formula, space group, case, method, result
NaCl, "Fm-3m, no. 225", [111] tensile deformation with full transverse and shear relaxation, r2SCAN, stored elastic energy at 1% elongation 0.3 meV/atom; stored elastic energy at 2.5% elongation 1.7 meV/atom; stored elastic energy at 5% elongation 6.5 meV/atom; stored elastic energy at 7.5% elongation 14.3 meV/atom; stored elastic energy at 10% elongation 25.3 meV/atom; stored elastic energy at 12.5% elongation 39.3 meV/atom
Mo, "Im-3m, no. 229", "W_Mo + N_i defect complex, 3.55 Å pair in a 108-site cell, 2 host atoms common to both first shells, N–Mo coordination number 6", r2SCAN, change in relaxation volume upon pair formation 0.0 Å^3; maximum host-atom displacement 0.36 Å; q_Bader(W) -0.16 e; minimum W-Mo distance 2.72 Å; displacement of W from the ideal lattice site 0.02 Å; q_Bader(N) -1.51 e